Calculated properties

CaI2 [R-3m], S_I, site fraction 1/24 / DFT-r2SCAN / calculated widest gap near the Fermi level: 3.247 eV / calculated gap between filled and empty levels: 0.674 eV; vs measured: undoped CaI2 (P-3m1): band gap 6.0 eV
In2Si2O7 [Fd-3m], Pd_Si, site fraction 1/8 / DD-r²SCANH / calculated widest gap near the Fermi level: 5.017 eV / calculated gap between filled and empty levels: 5.017 eV
SrCuAs [P63/mmc] / DFT-HSE06 / calculated widest gap near the Fermi level: 0.717 eV / calculated gap between filled and empty levels: 0.717 eV
TlHgAsS3 [Cmce], Au substituting for Hg, 1 in 4 / DFT-r2SCAN / calculated widest gap near the Fermi level: 1.041 eV / calculated gap between filled and empty levels: 0.000 eV